DFT results

Within DFT (PBEsol), the (110) surface of C [Fd-3m] (20.1 Å film, hydrogen-capped) is found to have a nucleus-to-nucleus film thickness excluding hydrogen atoms of 18.82 Å and a smallest separation between two non-hydrogen atoms of 1.519 Å.
Within DFT (PBE), the (0001) surface of Sn [P63/mmc] (15.3 Å film, hydrogen-capped) is found to have a nucleus-to-nucleus film thickness excluding hydrogen atoms of 12.34 Å and a smallest separation between two non-hydrogen atoms of 2.862 Å.